Computed values

Crystal	System	Method	Remark	Lowest principal elastic dipole moment at charge +1 and EF = Ev (positive sign: defect expands the lattice) [eV]	Intermediate principal value of the elastic dipole tensor (positive = expansive) for charge state +1, Fermi level at the VBM [eV]	Largest eigenvalue of the defect force-dipole tensor at charge +1, with the Fermi level at the valence band edge (positive when the defect expands the lattice) [eV]
monoclinic HfO₂	Si on the Hf site, ground-state configuration in each charge state	HSE06	the supercell may bias an open shell's anisotropy; not checked against measurements	-13.4	-5.6	2.1